First-principles data

Formula & Space group & Case & Functional & Remark & CBM depth below vacuum [eV] \\
\hline
GeSb$_{2}$Se$_{2}$Te$_{2}$ & R3m, rhombohedral & 2D form, 2-layer stack & rVV10 & doubtful & 4.7 \\